{"formula": "Ga2NAs", "sg": "P3m1", "xc": "GGA-PBEsol", "mean density of states in a window of roughly ±0.2 eV centred on E_F [states/eV per atom]": 0.135}